Calculated properties

## Pb3Mg2Sn3S8 (Cm)
GGA-PBEsol results
formation energy: -0.70 eV per atom

## GeSi₅ (R32)
GGA-PBEsol results
formation energy: 0.02 eV per atom

## ordered FeS₀.₂₅Te₀.₇₅ (P4mm), under biaxial strain of +4.5% in the (001) plane
MGGAC results
density of states within about 0.2 eV of the Fermi level: 0.829 states/eV per atom
spin polarisation near the Fermi level: -29.87 %
largest spin moment on one atom: 2.973 μB

## Mg₂SnS₄ (I4̄2m), under biaxial strain of +3.6% in the (100) plane
HSE06 hybrid DFT results
computed smallest direct gap: 3.535 eV
energy relative to the unstrained cell: 7.472 meV/atom
mean in-plane stress, positive in tension: 1.288 GPa
experiment: unstrained Mg2SnS4 (orthorhombic, Pnma): band gap 2.05 eV (approximate)